Simulation summary

compound, symmetry, system, functional, remark, result
tetragonal SnGe2Si5, P-42m, "Bi incorporated on the Sn sublattice (Bi_Sn), 1 of 4 replaced", DFT (r2SCAN), doubtful: two programs disagree under PBEsol, net spin moment of the cell 0.406 μB
Y4BiAs2Se, P2/m, "neutral Bi interstitial, 32-atom cell, from the pure elements", hybrid DFT (HSE06), doubtful: it includes the strain energy of another functional's geometry, formation energy 3.5 eV
PuPt2, Fd-3m, "Co substituting for Pt, 1 in 16", rVV10, doubtful, density of states within about 0.4 eV of the Fermi level 2.123 states/eV per atom; spin polarisation near the Fermi level 78.18 %; net spin moment of the cell 40.44 μB; largest spin moment on one atom 4.997 μB
SnIn2GeP4, Fmm2, -, DFT (r2SCAN), -, density of states within about 0.4 eV of the Fermi level 0.127 states/eV per atom
monoclinic Ti2RhSi2, C2/m, -, PET-OMat-S (machine-learned potential), -, lowest optical phonon at the zone centre (negative if imaginary) 130.9 cm⁻¹
Cd2SnS2Se, P3m1, "(11-20) surface, 4.0 Å film", hybrid DFT (HSE06), -, theoretical smallest direct gap 2.937 eV
monoclinic Mg3Cd5Te8, Pm, "neutral Mg monovacancy (V_Mg) (site 3 of 3), supercell size: 32 atoms, reference: pure elements", TM, doubtful: it includes the strain energy of another functional's geometry, formation energy 3.8 eV
tetragonal In2BP3, I-4m2, "(100)-oriented surface, 7.5-Å-thick slab", sX-LDA, -, theoretical band gap 0.2 eV
cubic V6IrAl, Pm-3, "neutral antisite Ir on the Al sublattice (Ir_Al), cell size N_atoms = 32", hybrid DFT (HSE06), -, density of states within about 0.4 eV of the Fermi level 0.629 states/eV per atom
orthorhombic CdVO3, Pnma, "(100)-oriented surface, 21.4-Å-thick slab", PET-OMat-S (machine-learned potential), -, surface energy 0.6 J/m2
Mo4S5Se2Te, -, "neutral Mo monovacancy (V_Mo) (next to 5 S and 1 Te) in a sheet, cell size N_atoms = 36", r²SCAN+rVV10, doubtful, work function 5.1 eV
hexagonal HfZrSn, P-62m, -, r²SCAN+SOC, doubtful: it includes the strain energy of another functional's geometry, formation energy -0.5 eV/atom
tetragonal Sr2IrNi3Sn4, P-4m2, -, hybrid DFT (HSE06), -, density of states within about 0.4 eV of the Fermi level 0.452 states/eV per atom
tetragonal BaMg2Bi2, I4/mmm, "(101)-oriented surface, 13.2-Å-thick slab", hybrid DFT (HSE06), -, theoretical band gap 1.0 eV
HfTi3As2P2, P3m1, "(11-20) surface, 5.3 Å film", DFT (r2SCAN), -, surface energy 1.7 J/m2
cubic CaLa3Se4, Pm-3m, -, DFT (r2SCAN), -, density of states within about 0.4 eV of the Fermi level 0.517 states/eV per atom
monoclinic YScGa2N4, P2/m, "neutral F in an interstitial position (F_i), supercell size: 32 atoms, reference: pure elements", BLYP, doubtful: it includes the strain energy of another functional's geometry, formation energy 0.3 eV
beta-CoGa, -, "Cd incorporated on the Ga sublattice (Cd_Ga), 1 of 16 replaced", DFT-LDA, doubtful: it includes the strain energy of another functional's geometry, substitution energy 1.6 eV
orthorhombic MoCoP, Pnma, "(100)-oriented surface, 8.6-Å-thick slab", DFT (r2SCAN), -, density of states within about 0.2 eV of the Fermi level 0.818 states/eV per atom
Nb7V, I4/mmm, "Cr substituting for V, 1 in 4", DFT (r2SCAN), -, lattice constant a 4.616 Å; lattice constant c 13.06 Å; mean distance from the doped site to its 8 nearest neighbours 2.775 Å; change in volume per atom -0.404 %
tetragonal SnHg3S4, I-42m, "In incorporated on the Sn sublattice (In_Sn), 1 of 4 replaced", DFT-LDA, -, theoretical gap between filled and empty levels 0.000 eV
cubic PbSe2, Pa-3, -, HSE12, -, theoretical smallest direct gap 1.410 eV
monoclinic LaBi2Sc3O9, Cm, -, DFT (r2SCAN), -, hole mass (harmonic mean over directions) 1.308 m_e
orthorhombic Sr2CaMoN4, Pmn21, -, HSEsol, -, theoretical widest gap near the Fermi level 3.045 eV; theoretical gap between filled and empty levels 3.045 eV